Calculated properties

Calculations on the conversion of one adsorbed N2H4 to 2 adsorbed NH2 species on the molybdenum (321) surface precovered by NH at an areal density of 12.6 per nm² (1.11 nm² cell) with optB88-vdW//rev-vdW-DF2 (remark: the same calculation in rev-vdW-DF2 missed its lab check on clean surfaces' barriers; the barrier may be too high, as the path starts above the reactants' lowest state) yield an intrinsic activation energy of the surface step, from the adsorbed reactant of 0.52 eV, a transition-state energy relative to the separately adsorbed products of 4.46 eV and a transition-state energy relative to that on the clean surface, both referenced to the gas phase of 1.10 eV.
With optB88-vdW//rev-vdW-DF2, we obtain for CHCCCHCO* → CHCCCHC* + O* on Ir(100) (remark: the same calculation in rev-vdW-DF2 missed its lab check) an intrinsic activation energy of the surface step, from the adsorbed reactant of 0.99 eV.
Calculations on SiHI3* → SiI3* + H* on the Si-terminated Mo5Si3(110) surface with optB88-vdW//rev-vdW-DF2 (remark: the same calculation in rev-vdW-DF2 missed its lab check; it probably has a faster way to split; DFT didn't follow the whole path) yield an intrinsic activation energy of the surface step, from the adsorbed reactant of 0.31 eV and an apparent activation energy relative to the gas-phase reactant of -0.61 eV.
With r²SCAN+rVV10//rev-vdW-DF2, we obtain for the reaction Ru(dmbd)(CO)3* → Ru(CO)3* + dmbd* on Al-terminated RuAl(100) precovered with 16.1 H per nm² (1.61 nm² cell, dmbd: 2,3-dimethylbutadiene) (remark: the same calculation in rev-vdW-DF2 missed its lab check on clean surfaces' barriers; DFT didn't follow the whole path) an intrinsic activation energy of the surface step, from the adsorbed reactant of 0.36 eV and an apparent activation energy relative to the gas-phase reactant of -2.44 eV.
Calculations on the reaction AlH3(N(CH3)3)* → AlH3* + N(CH3)3* on Ru(0001) precovered with 2.5 acac per nm² (1.59 nm² cell, acac: acetylacetonate) with RPBE//rev-vdW-DF2 (remark: the barrier may be too high, as the path starts above the reactants' lowest state; only an estimate, as no saddle converged) yield an intrinsic activation energy of the surface step, from the adsorbed reactant of 1.21 eV and an apparent activation energy relative to the gas-phase reactant of -0.39 eV.
Calculations on SiH4* dissociation into SiH3* and H* on Si-terminated NiSi2(111) with 7.8 preadsorbed Cl atoms per nm² (1.15 nm² cell) with rev-vdW-DF2 (remark: this method missed its lab check on clean surfaces' barriers; the surface itself rearranges; the layer rearranges into a higher form than its reference, and a lower one may exist) yield an intrinsic activation energy of the surface step, from the adsorbed reactant of 1.77 eV, a transition-state energy relative to the separately adsorbed products of 0.76 eV, an apparent activation energy relative to the gas-phase reactant of 1.63 eV and a transition-state energy relative to that on the clean surface, both referenced to the gas phase of 1.02 eV.
Calculations on Cl loss from adsorbed Si2Cl6 to give SiCl2SiCl3* and Cl* on the Co/Si termination of CoSi(100) after preadsorption of 3.4 CO/nm² (1.17 nm² cell) with r²SCAN+rVV10//rev-vdW-DF2 (remark: the same calculation in rev-vdW-DF2 missed its lab check on clean surfaces' barriers; the slab's lower magnetic state isn't used) yield an intrinsic activation energy of the surface step, from the adsorbed reactant of 0.09 eV and a transition-state energy relative to that on the clean surface, both referenced to the gas phase of 0.58 eV.
With rev-vdW-DF2, we obtain for I loss from adsorbed AlI3 to give AlI2* and I* on the Al/Ir termination of IrAl(110) after preadsorption of 2.9 CH2CHCH2/nm² (1.02 nm² cell) (remark: this method missed its lab check on clean surfaces' barriers; the saddle has no imaginary mode on a rigid slab) an intrinsic activation energy of the surface step, from the adsorbed reactant of 0.27 eV, an apparent activation energy relative to the gas-phase reactant of -2.30 eV and a transition-state energy relative to that on the clean surface, both referenced to the gas phase of 0.93 eV.
Calculations on the transfer of one hydrogen atom from CH3OH* to the surface, leaving CH2OH*, on Rh(111) initially covered with 1.9 Cp rings/nm² (1.57 nm² cell) with RPBE//rev-vdW-DF2 yield an intrinsic activation energy of the surface step, from the adsorbed reactant of 0.98 eV and a transition-state energy relative to the separately adsorbed products of 0.70 eV.
With r²SCAN+rVV10//rev-vdW-DF2, we obtain for SiH3N(CH3)2(ads) → N(CH3)2(ads) + SiH3(ads) on iPr-dad-precovered Ni/Si-terminated NiSi(111) (0.6 iPr-dad per nm²) (1.54 nm² cell, iPr-dad: 1,4-diisopropyl-1,4-diazabutadiene) (remark: the same calculation in rev-vdW-DF2 missed its lab check on clean surfaces' barriers; an adsorbed state may be short-lived) an intrinsic activation energy of the surface step, from the adsorbed reactant of 0.01 eV.
With r²SCAN+rVV10//rev-vdW-DF2, we obtain for the reaction SiClN(C(CH3)(NCH3))(CH3)* → Me-amd* + SiCl* on Co/Si-terminated CoSi2(110) (Me-amd: N,N'-dimethylacetamidinate) (remark: the same calculation in rev-vdW-DF2 missed its lab check) an intrinsic activation energy of the surface step, from the adsorbed reactant of 0.31 eV.
With RPBE//rev-vdW-DF2, we obtain for cyclo[CH2CH2CH2CH2CH2]* → cyclo[CH2CH2CH2CH2CH]* + H* on the Sc/Si-terminated ScSi(010) surface (axes c < a < b) (remark: the reactant is unbound in this method, so this means little) an intrinsic activation energy of the surface step, from the adsorbed reactant of 1.28 eV.
Calculations on the reaction TaCp(CO)4* → Ta(cyclo[CCHCHCHCH])(CO)4* + H* on N-terminated ε-TaN(10-11) with optB88-vdW//rev-vdW-DF2 (remark: the same calculation in rev-vdW-DF2 missed its lab check; a lower path, on which other bonds change too, may exist) yield an intrinsic activation energy of the surface step, from the adsorbed reactant of 0.71 eV and an apparent activation energy relative to the gas-phase reactant of -3.19 eV.
With r²SCAN+rVV10//rev-vdW-DF2, we obtain for dissociation of adsorbed CH2CHCH2 into adsorbed CH2CHCH and adsorbed H on Ni-terminated δ-Ni2Si(100), axes ordered b < a < c, at a SiCl precoverage of 5.7 nm⁻² (1.05 nm² cell) (remark: the same calculation in rev-vdW-DF2 missed its lab check on clean surfaces' barriers; the layer rearranges into a higher form than its reference, and a lower one may exist) an intrinsic activation energy of the surface step, from the adsorbed reactant of 1.37 eV, a transition-state energy relative to the separately adsorbed products of 0.93 eV and a transition-state energy relative to that on the clean surface, both referenced to the gas phase of 1.05 eV.
With r²SCAN+rVV10//rev-vdW-DF2, we obtain for the reaction Nb(CH3)3Cl2* → Nb(CH3)3Cl* + Cl* on Si-terminated NbSi2(10-12) precovered with 13.7 Si per nm² (1.53 nm² cell) (remark: the same calculation in rev-vdW-DF2 missed its lab check on clean surfaces' barriers; an adsorbed state may be short-lived; a ligand has nearly left the adsorbed molecule; the layer has a lower arrangement that the search missed; the barrier may be too high, as the path starts above the reactants' lowest state) an intrinsic activation energy of the surface step, from the adsorbed reactant of 0.83 eV.
With r²SCAN+rVV10//rev-vdW-DF2, we obtain for the reaction Ta(CH3)3Cl2* → Ta(CH3)2Cl2* + CH3* on Al-terminated Al3Ta(110) precovered with 7.2 CH3 per nm² (1.4 nm² cell) (remark: the same calculation in rev-vdW-DF2 missed its lab check on clean surfaces' barriers; the layer has a lower arrangement that the search missed; the barrier may be too high, as the path starts above the reactants' lowest state; the layer rearranges into a higher form than its reference, and a lower one may exist; a lower path may have been missed; only an estimate, as no saddle converged; DFT didn't follow the whole path) an intrinsic activation energy of the surface step, from the adsorbed reactant of 1.49 eV and an apparent activation energy relative to the gas-phase reactant of 1.03 eV.